First-principles data

## sodium fluoride(10-11) surface [P6$_3$/mmc]
r2SCAN meta-GGA results
surface energy: 0.61 J/m2

## LiSiBO4 [Pc]
r2SCAN meta-GGA results
density: 2.77 g/cm³
energy above competing phases: -4 meV/atom
cohesive energy: 6.17 eV/atom

## La2OsSiAs [P4/nmm]
r2SCAN meta-GGA results
largest atomic moment: 0.09 μB
magnetisation: 0.03 T
size of the spin polarisation at Fermi level: 15 %

## scheelite-type lead molybdate
r2SCAN meta-GGA results
hole self-trapping energy: 0.20 eV
depth of the self-trapped hole's level: 1.02 eV

## TlLiO$_2$ [R-3m]
DD-r2SCANH with spin-orbit coupling results
excess of the least direct gap over the band gap by DD-r2SCANH: 0.13 eV

## Ge:Ga ([Ga] = 10^18.5 cm⁻³) grown at 700 °C
VASP (PBEsol) results
log10 of the holes per cm³: 18.89
acceptor level: 0.00790 eV
supersaturation: -0.984 eV

## lanthanum oxyselenide [P-3m1]
HSE06 hybrid DFT results
calculated band gap: 3.39 eV

## ThH₂P₂O₆ [P3̄m1]
r2SCAN+rVV10 results
formation energy: -2.43 eV/atom

## ZnTe, doped with 10^17.9 cm⁻³ P, grown at 750 °C with anion share 0.45
Our DFT code (r2SCAN) results
log10 of the holes per cm³: 17.93
acceptor level: 0.0447 eV
supersaturation: -0.781 eV

## BiSCl [Pnma], (100) surface
r2SCAN+rVV10 results
ionization potential: 7.22 eV

## RbLuS2 [R-3m]
r2SCAN+rVV10 results
magnetic moment: 0.00 μB/atom

## AuLuSi(0001) surface [P-6m2]
r2SCAN+rVV10 results
surface energy: 1.79 J/m2